Computed values

monoclinic Na<sub>2</sub>IrO<sub>4</sub> (space group C2/m) was studied in MACE-MPA-0 (machine-learned potential), where its G<sub>VRH</sub> equals 17.67 GPa, its isotropic Young's modulus in the Voigt–Reuss–Hill (VRH) scheme equals 48.47 GPa, its Voigt-Reuss-Hill Poisson ratio ν<sub>VRH</sub> equals 0.371, its aggregate compressional wave velocity V<sub>P</sub> equals 3.913 km/s, its S-wave velocity of the polycrystalline material equals 1.771 km/s and its θ<sub>D</sub> from the mean sound velocity equals 254.7 K.
Within r2SCAN+SOC, orthorhombic HfTi<sub>5</sub>CuTe<sub>2</sub> (space group Amm2) is found to have a D(E) averaged from about 0.4 eV below to about 0.4 eV above E<sub>F</sub> of 0.725 states/eV per atom.
The (010) surface of monoclinic Ga<sub>4</sub>BNP<sub>4</sub> (space group Cm) (7.2 Å film) was studied in DFT (r2SCAN), where its computed energy gap equals 1.3 eV.
Within DFT-PBEsol, a V<sub>Te</sub><sup>0</sup> center (site 2 of 2) in rhombohedral Y<sub>8</sub>CGe<sub>3</sub>Te<sub>4</sub> (space group R-3m) (32-atom cell) (remark: doubtful: the moment doesn't fit the electron count, so bands are partly filled on this k-mesh) is found to have a M<sub>tot</sub> per cell of 0.963 μB and a maximum local spin moment of 0.034 μB.
Within DFT-PBEsol, a neutral In vacancy (site 1 of 2) in La2YIn3Te6 (space group C2/m) (36-atom cell, from the pure elements) (remark: doubtful) is found to have a defect formation enthalpy ΔH<sub>f</sub> of 0.3 eV.
Within DFT (r2SCAN), the (100) surface of monoclinic ordered PbS<sub>0.25</sub>Te<sub>0.75</sub> (space group C2/m) (21.8 Å film) is found to have an electron affinity of 4.2 eV.
monoclinic Y<sub>4</sub>N<sub>2</sub>SSe<sub>2</sub> (space group C2/m) was studied in DFT (r2SCAN), where its volume per atom equals 22 A^3/atom.
The (11-20) surface of rhombohedral BaSrPtSi (space group R3m) (4.3 Å film) was studied in DFT-PBEsol, where its E<sub>vac</sub> − E<sub>F</sub> equals 2.7 eV.